Simulation summary

* h-boron nitride, Co_{i} center: DFT-HSE06 (remark: a lower state may be missing; this method missed its lab check on levels) emission width at 300 K (hole capture at charge 0) 0.71 eV
* defect complex of an indium vacancy and an added hydrogen atom near the a-HfO2/a-In2O3 heterointerface, 3.0 angstroms inside the In2O3 (amorphous) from interface 1: DFT-HSE06 (remark: one site in one model; this method missed its lab check) isotropic O-17 hyperfine coupling of the atom with the most spin (charge state +1) -50.5 MHz
* amorphous InGaZnO4 quenched at 3 K/ps, H atom (neighbours Ga at 1.72 Å (which has 3 O), In at 1.91 Å (4 O); nearest O at 2.51 and 2.55 Å; H at 2.27 Å) at an O vacancy holding two H (charge 0; as two H on metals; the missing O was bonded to 2 In, 1 Ga and 1 Zn; nearest metals Ga at 1.7 Å, Zn at 2.0 Å, In at 2.2 Å, In at 2.6 Å and Zn at 3.3 Å): DFT-r2SCAN (remark: such values missed their lab check, which had only other elements; a learned potential made the glass) quadrupole coupling C_Q of ²H 0.051 MHz, field-gradient asymmetry η 0.52
* H-passivated Ge(001)-(2×1), reaction SiH2Cl2(g) + H* → SiH2Cl* + HCl(g) (exchange with a surface group; the two bonds swap partners) at a surface Ge atom, slab model with a 2.56 nm² lateral cell: r2SCAN+rVV10 (remark: not checked against measurements) adsorption energy before reaction (negative if bound) -0.29 eV, reaction energy (from the separated reactants to the separated products) 0.52 eV, reaction energy (from the separated reactants to the adsorbed products, before desorption) 0.28 eV, desorption energy of the gaseous product 0.24 eV
* amorphous 5:1:3 indium-gallium-zinc oxide, O atom (bonded to 3 In; 3.19 Å from the defect) at interstitial H (charge -1; as a hydroxyl; nearest metals Zn at 2.4 Å, Ga at 2.5 Å, In at 2.6 Å, In at 2.7 Å and In at 2.8 Å): DFT-r2SCAN (remark: not checked against measurements; a learned potential made the glass; metals trap two of the electrons, and in HSE06 such forms are almost never as stable as charge +1; without the cell's charged background, about 0.2 eV higher per unit of positive charge; with the core hole its sign may differ) initial-state O 1s binding-energy shift (relative to its element's mean in the defect-free film) -0.71 eV, initial-state O 1s binding-energy shift (relative to the same atom without the defect) -0.35 eV
* acid hydrolysis of the Si–Cl bond in SiCl3-Cl by aqueous H3O⁺, 3 added explicit waters, c(etchant) = 1 mol/L, along the associative path: LC-ωPBE-D3(BJ)/SMD//B3LYP-D4 (remark: this method missed its lab check; probably too high, as the hydronium must stay beside the bond) Gibbs energy barrier at 25 °C (largest rise from the reactants or any minimum reached first) 84.3 kJ/mol, log10 of the Eyring rate per bond in s⁻¹ (25 °C, 1 mol/L of etchant) -2.0
* bare α-MoO3(010), ligand transfer O* + TiF4 → O-TiF3* + F*, which hands F to a top Mo atom (originally bonded to 6 O), 1.29 nm² cell: RPBE//r2SCAN+rVV10 (remark: not checked against measurements; a lower path may exist; the slab may be too thin) activation barrier (from the adsorbed state) 1.03 eV, transition-state energy (relative to the separated reactants) 1.49 eV, reverse barrier 0.03 eV, overall barrier (largest rise from any state to a later one) 1.49 eV
* bare α-quartz SiO2(0001), closed by siloxane bridges, etch step (*O)4Si + HF(g) + HF(g) → (*O)3SiF + *OH + HF(g) (HF breaking the Si-O back bond, with a second HF as the proton's relay), simulation box with 1.44 nm² in-plane area: transition-state theory on HSE06-D3(BJ)//r2SCAN+rVV10 (remark: r2SCAN+rVV10 missed its lab check on barriers; a higher saddle may lie on the way; a lower path may exist) log10 of the rate constant of crossing the barrier in s⁻¹ (from the adsorbed state, 25 °C) -41.8, log10 of the rate constant of crossing the barrier in s⁻¹ (from the adsorbed state, 250 °C) -19.5, log10 of the rate constant of crossing the barrier in s⁻¹ (from the adsorbed state, 600 °C) -7.7
* dissociative attachment of a free electron to CHF2CF2 (gas phase, products C2F4⁻ and H), parent molecule: 1,1,2,2-tetrafluoroethyl radical: B2GP-PLYP-D3(BJ)//ωB97X-D3(BJ) (remark: not checked against measurements) thermochemical threshold energy at 0 K 2.18 eV
* rhodium silicide (space group Pnma, No. 62), 0.2 at% Rh above stoichiometry: PBEsol + transition-state theory with r2SCAN vibrations (remark: the same calculation in r2SCAN missed its lab check on diffusion in compounds; a lower path may exist) Arrhenius activation energy at 300 °C of the net-transport (not tracer) diffusivity of whole formula units (along a) 2.46 eV, log10 of the net-transport (not tracer) diffusivity of whole formula units in cm²/s at 100 °C (along a) -36.7, log10 of the net-transport (not tracer) diffusivity of whole formula units in cm²/s at 300 °C (along a) -25.1, log10 of the net-transport (not tracer) diffusivity of whole formula units in cm²/s at 400 °C (along a) -21.9
* β-silicon nitride, Al_{Si}-O_{i} pair, charge 0, spin 1/2, about C1 symmetry, nucleus: Si with 4 N at 1.73 to 1.74 Å, 3.29 Å from the atom with the most spin: DD-PBE0 on HSE06 geometries (remark: the isotropic part lacks core polarization) isotropic ²⁹Si hyperfine coupling a 15.0 MHz, axial ²⁹Si hyperfine coupling b (A∥ = a + 2b) -0.52 MHz
* clean Mo(110) vs. hydroxylated m-ZrO2(-111) with 4.5 bridging OH/nm², initial uptake of MoO2Cl2 after the inhibitor acetylacetone (enol) (100 Pa; a full layer wherever it stays), precursor pressure at the surface 10 Pa: transition-state theory on rev-vdW-DF2//r2SCAN+rVV10 (no better than guessing on published processes) (remark: this method missed its lab check on sticking probabilities; first steps on ideal surfaces, not a film's selectivity; the limits are for a further step that takes 1 s or no time; this approach missed its lab check on selectivity; uptake on Mo(110) is rough; uptake on ZrO2 may be too low) lower limit of log10 of the uptake rate on Mo(110) over that on ZrO2 (250 °C) 3.1, lower limit of log10 of the uptake rate on Mo(110) over that on ZrO2 (550 °C) 0.6, upper limit of log10 of the uptake rate on Mo(110) over that on ZrO2 (250 °C) 4.3, upper limit of log10 of the uptake rate on Mo(110) over that on ZrO2 (550 °C) 3.0
* 4H-SiC (space group P63mc), interstitial O, in its lowest form at each charge: DD-r2SCAN (remark: not checked against measurements) relaxation volume (charge -2, Fermi level at the valence band top) 10.2 Å³, relaxation volume (charge -2, Fermi level at the conduction band bottom) 9.2 Å³, slope of the formation energy with tensile biaxial strain in the (001) plane (charge -2, Fermi level at the valence band top) -185 meV/%, slope of the formation energy with tensile strain under uniaxial stress along [100] (charge -2, Fermi level at the valence band top) -74 meV/%
* the reaction NH2NH* → NH2N* + H* on Ni(111): optB88-vdW//rev-vdW-DF2 (remark: the same calculation in rev-vdW-DF2 missed its lab check) activation barrier from the adsorbed reactant 1.21 eV
* p(2×2)-O/Ir(111) (0.25 ML, fcc hollow), O atom (in C6H5CoO; bonded to C, and to Ir of the surface) of reacted CoCp(CO)2 (split into C6H5CoO (on Ir) and CO (on Ir)), adsorbed at an areal density of 0.98/nm²: PBEsol ΔSCF on r2SCAN+rVV10 geometries (remark: its lab check passed, but had no case like this; other products may be lower) core-level O 1s binding energy (from the Fermi level, calibrated to one measured line) 531.18 eV
* amorphous TiO2 surface with an OH density of 4.1 nm⁻², ethanol adsorbed, 1.46 nm² of surface per supercell: transition-state theory on rev-vdW-DF2//r2SCAN+rVV10 (remark: not checked against measurements; one patch of a glass that a learned potential made) Arrhenius activation energy of molecular desorption (250 °C) 0.96 eV, log10 of the rate constant of molecular desorption in s⁻¹ (150 °C) 6.2, log10 of the rate constant of molecular desorption in s⁻¹ (250 °C) 8.4, log10 of the rate constant of molecular desorption in s⁻¹ (350 °C) 9.9, log10 of the rate constant of molecular desorption in s⁻¹ (450 °C) 10.9